crystal & space group & system & method & remark & a$_{iso}$(¹⁷O) [MHz] & ¹⁷O anisotropic hfi parameter (A∥ − a)/2 [MHz] & ¹⁷O quadrupolar coupling constant C$_Q$ [MHz] & Voronoi atomic spin population ρ [electrons] \\
\hline
HfZrO4 & Pc & La on Zr's site next to Sc on Hf's site, polar orthorhombic phase, Hf and Zr in alternate (001) planes, charge -1, spin 1/2, about C1 symmetry, nucleus: O with 1 O at 2.09 Å, 1 Hf at 2.16 Å, 2 Zr at 2.18 to 2.23 Å and 1 Sc at 2.40 Å, 2.09 Å from the atom with the most spin & DD-PBE0 on HSE06 geometries & this charge is never the stable one & -71.4 & -63.3 & -6.01 & 0.388 \\